Simulation summary

Crystal	Symmetry	Case	Theory	Remark	Result
amorphous SiO2 film surface with an areal OH density of 4.1/nm²	-	tricarbonyl(cycloheptatriene)molybdenum adsorbed on a full inhibitor layer of trimethoxy(propyl)silane (bound by Si(nPr)(OMe)3 + H* → SiC5H13O2* + CH4O; 2.8 per nm²), 1.45 nm² cell	ωB97M-V//r²SCAN+rVV10	not checked against measurements; one patch of a glass that a learned potential made; the slab has a lower form	non-dissociative adsorption energy (negative if bound) -0.65 eV
reaction MoCp(CO)2* → MoCp(CO)* + CO* on Mo(110)	-	-	harmonic transition-state theory on optB88-vdW//rev-vdW-DF2	the same calculation in rev-vdW-DF2 missed its lab check on barriers	log10(k1/s⁻¹), forward step, T = 200 °C 3.6; log10(k1/s⁻¹), forward step, T = 300 °C 5.2; log10(k1/s⁻¹), forward step, T = 400 °C 6.4
a free-standing (111) film of 2 cation layers cut from monoclinic (P21/c) ZrO2	-	with 4 × (O replaced by 2 F) on each face per 49 Å² cell	HSE06 on r²SCAN+rVV10 geometries	not checked against measurements; the k-mesh can miss a band edge	bulk-referenced electron affinity (average of the two surfaces) 5.68 eV
amorphous phase of In-Ga-Zn-O with 4:2:3 cation stoichiometry	-	In atom (bonded to 5 O; to 6 O without the defect; 3.10 Å from the defect) at an O vacancy holding two H (charge 0; as two H on metals; the missing O was bonded to 4 In; nearest metals In at 2.1 Å, In at 2.2 Å, In at 2.6 Å, In at 2.6 Å and In at 3.3 Å)	r²SCAN	such values missed their lab check, which had only other elements; a learned potential made the glass	¹¹⁵In quadrupolar coupling constant C_Q -329 MHz; η (EFG) 0.54
Lu-doped wurtzite Al0.75Sc0.25N with Lu on 8.33% of cation sites	-	stress-free, one quasi-random Al32Sc12Lu4N48 cell, uniform polarization reversal through the layered hexagonal structure	HSE06 on r²SCAN+rVV10 geometries	-	calculated energy gap (at the transition state) 2.90 eV
the reaction CH3CHCH* → CH3CCH* + H* on Si-terminated NiSi2(111)	-	-	rev-vdW-DF2	not checked against measurements	reaction energy at infinite separation of the adsorbed species 0.41 eV
AlRu	Pm-3m	randomly distributed O interstitials, 6.1 per 100 lattice sites	LDA on PBEsol geometries	-	density of states at the Fermi level 0.64 states/(eV atom)
splitting of chemisorbed Al(CH3)ClF into adsorbed Al(CH3)Cl and a fluorine adatom on Al-terminated Al3Ta(110)	-	-	rev-vdW-DF2	this method missed its lab check; the top lies below the separated reactants or products	barrier height from the adsorbed reactant to the transition state 0.60 eV; TS energy vs. gas-phase reactant -1.45 eV